Simulation summary

At the DFT (r2SCAN) level, YAlC (yttrium aluminum carbide) (Cmcm) shows a formation enthalpy of -0.56 eV atom⁻¹.
At the r2SCAN+D3(BJ) level, CaAu2GeS2Se2 (C2) shows a formation enthalpy of -0.74 eV atom⁻¹.
According to DFT (r2SCAN), CdAlSbTe (R3m) has a formation enthalpy of -0.39 eV atom⁻¹.
According to SevenNet-l3i5 (machine-learned potential), intermetallic AgIn5 (I4/mcm) has a formation enthalpy of -0.01 eV atom⁻¹.